First-principles data

Compound & Space group & System & Functional & Result \\
\hline
Hg2MgSSe2 & No. 156 & - & r²SCAN & formation energy per atom -0.67 eV/atom \\
CoNi5 & No. 123 & under uniaxial strain of +0.8% in the [110] direction & r²SCAN & a-axis length 2.458 Å; unit-cell parameter c 10.50 Å; density 9.225 g/cm3; average nearest-neighbor distance ⟨dNN⟩ 2.453 Å; minimum first-shell coordination distance d_min of Ni 2.447 Å; longest center-to-vertex distance in the Ni coordination polyhedron 2.481 Å \\